Calculated properties

Calculations on the reaction O-H* + Y(MeCp)3 → O-Y(MeCp)2* + MeCpH (Y(MeCp)3 = tris(methylcyclopentadienyl)yttrium) at a full inhibitor layer of (dimethylamino)trimethylsilane (bound by SiMe3(NMe2) + H* → SiC3H9* + C2H7N; 2.5 per nm²) on amorphous HfO2 surface with an OH density of 6.7 nm⁻² (lateral cell area: 1.19 nm²) with r²SCAN+rVV10 (remark: a surface atom is drawn up, over an unknown barrier; an unconfirmed saddle; one patch of a glass that a learned potential made) yield a reacting H-C distance at the transition state of 1.31 angstrom, a reacting Y-O distance at the transition state of 2.26 angstrom, a reacting O-H distance at the transition state of 1.40 angstrom, a reacting Y-C distance at the transition state, shortest of 5 of 2.87 angstrom and a largest of 5 reacting Y–C interatomic distances at the saddle point of 3.17 angstrom. Calculations on the reaction [C6H5N]H* + Al(iBu)3 → [C6H5N]Al(iBu)2* + isobutane (Al(iBu)3 = triisobutylaluminium) at a full inhibitor layer of aniline (bound by aniline → C6H6N* + ½ H2; 2.7 per nm²) on bare W(110) slab (lateral cell area: 1.48 nm²) with r²SCAN+rVV10 yield a reacting H-C distance at the transition state of 1.44 angstrom, a reacting Al-N distance at the transition state of 1.95 angstrom, a reacting N-H distance at the transition state of 1.37 angstrom and a reacting Al-C distance at the transition state of 2.23 angstrom. With r²SCAN+rVV10, we obtain for the reaction O-H* + CoCp(CO)2 → O-Co(CO)2* + CpH (CoCp(CO)2 = dicarbonyl(cyclopentadienyl)cobalt) at a full inhibitor layer of acetic acid (bound by AcOH + OH* → C2H3O2* + H2O; 3.4 per nm²), less one molecule per cell, on amorphous SiO2 surface with an OH density of 4.1 nm⁻² (lateral cell area: 1.45 nm²) (remark: one patch of a glass that a learned potential made; the slab has a lower form) a reacting H-C distance at the transition state of 1.34 angstrom, a reacting Co-O distance at the transition state of 2.05 angstrom, a reacting O-H distance at the transition state of 1.28 angstrom, a reacting Co-C distance at the transition state, shortest of 5 of 1.98 angstrom and a largest of 5 reacting Co–C interatomic distances at the saddle point of 2.70 angstrom. With r²SCAN+rVV10, we obtain for the reaction O-H* + Ru(tmm)(CO)3 → O-Ru(CO)3(tmm·H)* (Ru(tmm)(CO)3 = tricarbonyl(trimethylenemethane)ruthenium) at a full inhibitor layer of (dimethylamino)trimethylsilane (bound by SiMe3(NMe2) + H* → SiC3H9* + C2H7N; 3.4 per nm²), less one molecule per cell, on 2×1 reconstruction of Si(100) with one OH and one H coadsorbed on each dimer and OH at the same end of every dimer in a row (lateral cell area: 1.18 nm²) a reacting H-C distance at the transition state of 1.20 angstrom, a reacting Ru-O distance at the transition state of 2.98 angstrom, a reacting O-H distance at the transition state of 1.72 angstrom and a reacting Ru-C distance at the transition state of 2.45 angstrom.